K2Na3TlO4 (Pmc21), temperature: 300, mass of: Tl, mass: 114.8 / Boltzmann equation in r²SCAN, with Tl's mass set to 114.8 / κl,avg (300 K, BTE, r2SCAN, mass of one element modified): 1.15 W/m·K / lattice thermal conductivity along the most conductive direction at 300 K (BTE, r2SCAN, atomic mass of one element changed): 1.37 W/m·K / r2SCAN BTE phonon thermal conductivity κph in the direction of poorest heat conduction at 300 K, with one element assigned a different mass: 0.95 W/m·K / lattice thermal conductivity anisotropy κ_max/κ_min at 300 K with one element's mass changed (BTE, r2SCAN): 1.44 / orientationally averaged lattice thermal conductivity κl at 300 K with monoisotopic elements and mass substitution on one species (Peierls–Boltzmann equation, r2SCAN): 1.16 W/m·K / mean phonon Γ/ω at 300 K (r2SCAN BTE, atomic mass of one species altered): 4.7 %
ErOBr (R-3m, no. 166), temperature: 300, mass of: Br, mass: 35.5 / Boltzmann equation in r²SCAN+rVV10, with Br's mass set to 35.5 / κl,avg (300 K, BTE, r2SCAN, mass of one element modified): 12.94 W/m·K / lattice thermal conductivity along the most conductive direction at 300 K (BTE, r2SCAN, atomic mass of one element changed): 18.57 W/m·K / r2SCAN BTE phonon thermal conductivity κph in the direction of poorest heat conduction at 300 K, with one element assigned a different mass: 1.70 W/m·K / lattice thermal conductivity anisotropy κ_max/κ_min at 300 K with one element's mass changed (BTE, r2SCAN): 10.93 / orientationally averaged lattice thermal conductivity κl at 300 K with monoisotopic elements and mass substitution on one species (Peierls–Boltzmann equation, r2SCAN): 13.14 W/m·K / mean phonon Γ/ω at 300 K (r2SCAN BTE, atomic mass of one species altered): 1.0 %